Computed values

non-crystalline In–Ga–Zn oxide with [In]:[Ga]:[Zn] = 3:1:2, O atom (of a hydroxyl; neighbours Zn at 2.02 Å (which has 4 O), In at 2.13 Å (5 O), In at 2.38 Å (5 O); H at 0.970 Å; 0.97 Å from the defect) at interstitial H (charge +1; as a hydroxyl; nearest metals Zn at 2.5 Å, In at 2.5 Å, Zn at 2.7 Å, In at 2.8 Å and Ga at 3.5 Å) by r2SCAN ΔSCF (remark: a learned potential made the glass; includes a lasting rearrangement of the glass; without the cell's charged background, about 0.2 eV higher per unit of positive charge) => O 1s XPS binding energy shift vs. the mean over O atoms in the defect-free film 2.06 eV